Formula; System; Functional; Remark; Result
Si vacancy with added 2 H near the interface of Si₃N₄ on Si(001); 1.2 Å from interface 1 on the Si side; HSE06; "one site in one model; this method missed its lab check"; one third of the trace of the 29Si hyperfine tensor A, atom with the most spin, charge state -1 -351.7 MHz
V_Si near the Si₂N₂O/Si(001) interface; depth 3.5 Å in Si (interface 1), site coordinated by 4 Si; HSE06; "one site in one model; a broken-symmetry spin state; this method missed its lab check"; one third of the trace of the 29Si hyperfine tensor A, atom with the most spin, charge state -1 246.9 MHz
C vacancy near the interface of SiO₂ on the polar faces of 4H-SiC (model 3); site bound to 4 Si in 4H-SiC, 1.2 Å from interface 1, where its (0001) silicon face meets SiO₂; HSE06; "one site in one model; this method missed its lab check"; one third of the trace of the 29Si hyperfine tensor A, atom with the most spin, charge state -1 -543.5 MHz
B occupying a lattice site of Si with additional H near the interface between a film of Si₄O₅N₂ and its Si(001) substrate; 1.1 Å from interface 1 on the Si side; HSE06; "one site in one model; this method missed its lab check"; one third of the trace of the 29Si hyperfine tensor A, atom with the most spin, charge state +1 -287.1 MHz